Calculated properties

orthorhombic ordered Ta2.5Nb1.5Si3 [No. 38]
functional: SevenNet-l3i5 (machine-learned potential)
formation energy from the elements: -0.37 eV/atom

tetragonal RhCo2Ni (110) surface [No. 99], 3.6 Å thin film
functional: PBEsol
near-Fermi-level density of states (DOS, window half-width ≈ 0.2 eV): 1.556 states/eV per atom
spin polarization near the Fermi level: -47.54 %
maximum atom-resolved spin moment: 1.900 Bohr magnetons

NiAu4Zn3 [P4/mmm]
functional: PET-OMat-S (machine-learned potential)
formation energy from the elements: -0.16 eV/atom

tetragonal MoPt3Cu2 (101) surface [No. 123], 8.0 Å thin film
functional: PBEsol
work function: 5.23 eV